DFT results

| formula | space group | system | functional | remark | result | lab value |
|---|---|---|---|---|---|---|
| MgNb2O4 | P6_3/mmc, hexagonal | - | DFT (r2SCAN) | - | V/N 12 Å^3/atom | - |
| TiSnO3 | R3m, rhombohedral | - | r²SCANh | - | low-frequency dielectric constant 60 | - |
| Sc4Zr3O12 | R3, rhombohedral | - | hybrid DFT (HSE06) | - | computed band gap 5.7 eV | - |
| Zn4SnS6 | C222, orthorhombic | - | DFT (r2SCAN) | - | total magnetic moment per atom 0.0 μB/atom | - |
| BeS | Cmc2_1, orthorhombic | - | hybrid DFT (HSE06) | - | enthalpy of formation -1.1 eV/atom | BeS (sphalerite, F-43m): formation enthalpy = -56.1 kcal/mol (powder) |
| GdLuO3 | Ibca, orthorhombic | - | DFT (r2SCAN) | - | density 8.53 g/cc; E_hull (compound itself excluded from the hull) 11 meV/atom; cohesive energy 7.15 eV/atom | - |
| TeSe2 | C2 | - | r²SCAN+rVV10 | - | lattice thermal conductivity κ_a at room temperature from r2SCAN BTE calculations 1.11 W/m-K; b-axis lattice thermal conductivity at room temperature from the Boltzmann transport equation with r2SCAN 1.57 W/m-K; κ_L along c at room temperature (r2SCAN-BTE) 3.66 W/m-K; phonon mean free path at which the normalized cumulative κ_L reaches 0.5 (BTE with r2SCAN, T = 300 K) 16.9 nm; average lattice thermal conductivity κ_L at room temperature without isotope scattering (Boltzmann transport equation, r2SCAN) 2.14 W/m-K; τ_4ph⁻¹/τ_tot⁻¹ for heat-carrying modes (r2SCAN-BTE, T = 300 K) 7.9 % | - |
| Ca3WN3(010) surface | Cmcm, orthorhombic | - | DFT (r2SCAN) | - | work function φ 1.9 eV | - |
| Li5MgHf18N24 | P-3m1, trigonal | - | DFT (r2SCAN) | - | computed band gap 0.0 eV | - |
| ZrW2N4(0001) surface | P-31m, trigonal | - | DFT (r2SCAN) | - | work function φ 3.1 eV | - |
| MgGa2Se4 | R-3m, rhombohedral | - | r²SCAN+rVV10 | - | bulk elastic modulus 37 GPa | - |
| Mo3ReC4 | P-6m2, hexagonal | - | DFT (r2SCAN) | - | total magnetic moment per atom 0.0 μB/atom | - |
| Pb3O4 | P42/mbc | - | strained cells' levels (r²SCAN, without spin-orbit coupling) | - | hole deformation potential 1.2 eV | - |
| Mn3ScO6 | P-1, triclinic | - | DFT (r2SCAN) | - | total magnetic moment per atom 0.0 μB/atom | - |
| Ag2CdSnS4 | I-4 | - | r²SCAN+rVV10 | - | enthalpy of formation -0.4 eV/atom | Ag2CdSnS4 (phase not stated): formation enthalpy = -383.3 kJ/mol (298 K) |
| Cs3NaCuSiAs3(0001) surface | P-6, hexagonal | - | r²SCAN+rVV10 | - | specific surface energy 0.5 J m⁻² | - |
| Sc4Zr3NbN8 | I4/mmm | - | anisotropic Eliashberg theory in r²SCAN | - | superconducting transition temperature from anisotropic Eliashberg theory with the r2SCAN functional 3.5 K | - |
| Mn3O5 | C2/c, monoclinic | - | r²SCAN+U | the magnetic order is undecided | maximum local moment m_max 3.34 μB; saturation magnetisation μ_0M_s 1.57 T; absolute spin polarisation at the Fermi level 100 % | - |
| AgPSe | Cmc2_1, orthorhombic | - | DFT (r2SCAN) | - | bulk elastic modulus 57 GPa | - |
| K10Sn(PO4)4 | P1 | gap: G0W0 | G₀W₀@r²SCAN | - | minimum vertical gap from one-shot GW before the excitonic correction 7.13 eV | - |
| La3Cu3BiAs3 | R3c, rhombohedral | - | hybrid DFT (HSE06) | - | computed minimum vertical gap between the valence and conduction bands 0.49 eV | - |
| Sr8Bi4OF2 | I4/mmm | - | the Bethe-Salpeter equation for an X-ray absorption spectrum (on r²SCAN's bands) | - | X-ray absorption cross section at the first maximum of the oxygen K edge from the Bethe–Salpeter equation 2.58 Mb | - |
| LiLuPt3Be13 | P3m1 | - | DFT (r2SCAN) | - | V/N 10 Å^3/atom | - |
| Pb4MgS5 | R-3m, rhombohedral | - | r²SCAN+rVV10 | - | enthalpy of formation -0.8 eV/atom | - |
| BaNbO3 | P23, cubic | - | DFT (r2SCAN) | the magnetic order is undecided | total magnetic moment per atom 0.0 μB/atom | - |
| TiV2Mo6 | P-31m | (20-21) surface | DFT (r2SCAN) | - | work function φ 4.0 eV | - |
| SbNOF8 | P1 | no spin | r²SCAN+rVV10 | - | computed band gap 2.6 eV | - |
| Mg5Ga3 | I4/mcm | (211) surface | DFT (r2SCAN) | - | specific surface energy 0.7 J m⁻² | - |
| Ga5Al10Sb8As7 | C2 | - | r²SCAN+rVV10 | - | total magnetic moment per atom 0.0 μB/atom | - |
| Er2SnS5 | Imm2 | (010) surface | DFT (r2SCAN) | may be polar | specific surface energy 1.2 J m⁻² | - |
| β-CoGa(110) surface | - | - | DFT (r2SCAN) | - | work function φ 4.8 eV | - |
| Hf5Zr3Ti | P-62m, hexagonal | - | DFT (r2SCAN) | - | density 10.25 g/cc; cohesive energy 5.94 eV/atom; density of states at the Fermi level 0.735 per eV per atom | - |